Simulation summary

Y2Rh2PbSi in Imma; GGA-PBEsol; polycrystalline longitudinal elastic wave velocity vl: 4.248 km s⁻¹; transverse acoustic velocity vT in polycrystalline form: 2.281 km s⁻¹; elastic-constant Debye temperature TD: 277.0 K
Ni2LuLa2 in Cmmm, no. 65; GGA-PBEsol; polycrystalline longitudinal elastic wave velocity vl: 3.170 km s⁻¹; transverse acoustic velocity vT in polycrystalline form: 1.458 km s⁻¹; elastic-constant Debye temperature TD: 171.7 K
GaBN2 in Cm, no. 8; GGA-PBEsol; polycrystalline longitudinal elastic wave velocity vl: 9.414 km s⁻¹; transverse acoustic velocity vT in polycrystalline form: 5.511 km s⁻¹; elastic-constant Debye temperature TD: 894.0 K
PtLaSb in F-43m, no. 216; PET-OMAD-S (machine-learned potential); polycrystalline longitudinal elastic wave velocity vl: 3.732 km s⁻¹; transverse acoustic velocity vT in polycrystalline form: 1.697 km s⁻¹; elastic-constant Debye temperature TD: 192.3 K
BaSrCd4Ag2Zn2 in Amm2; r²SCAN; polycrystalline longitudinal elastic wave velocity vl: 3.149 km s⁻¹; transverse acoustic velocity vT in polycrystalline form: 1.500 km s⁻¹; elastic-constant Debye temperature TD: 172.2 K
PtZn5V2 in C222, no. 21; GGA-PBEsol; polycrystalline longitudinal elastic wave velocity vl: 4.257 km s⁻¹; transverse acoustic velocity vT in polycrystalline form: 1.829 km s⁻¹; elastic-constant Debye temperature TD: 256.9 K
ordered Ta0.5Nb1.5Ni in Fmm2, no. 42; GGA-PBEsol; polycrystalline longitudinal elastic wave velocity vl: 5.431 km s⁻¹; transverse acoustic velocity vT in polycrystalline form: 2.599 km s⁻¹; elastic-constant Debye temperature TD: 351.0 K
GaAlAgLiS4 in I-4, no. 82; vdW-DF2; polycrystalline longitudinal elastic wave velocity vl: 4.944 km s⁻¹; transverse acoustic velocity vT in polycrystalline form: 2.604 km s⁻¹; elastic-constant Debye temperature TD: 308.9 K
In2AlGaP2Sb2 in Cm; GGA-PBEsol; polycrystalline longitudinal elastic wave velocity vl: 4.535 km s⁻¹; transverse acoustic velocity vT in polycrystalline form: 2.516 km s⁻¹; elastic-constant Debye temperature TD: 278.8 K
PbW6Ge2P3 in Cmm2, no. 35; GGA-PBEsol; polycrystalline longitudinal elastic wave velocity vl: 4.974 km s⁻¹; transverse acoustic velocity vT in polycrystalline form: 3.014 km s⁻¹; elastic-constant Debye temperature TD: 397.9 K
Cd2ZnPbSe2Te2 in Cm, no. 8; r²SCAN; polycrystalline longitudinal elastic wave velocity vl: 2.965 km s⁻¹; transverse acoustic velocity vT in polycrystalline form: 1.454 km s⁻¹; elastic-constant Debye temperature TD: 154.5 K
LaScNiCu in Amm2; GGA-PBEsol; polycrystalline longitudinal elastic wave velocity vl: 3.881 km s⁻¹; transverse acoustic velocity vT in polycrystalline form: 1.919 km s⁻¹; elastic-constant Debye temperature TD: 237.5 K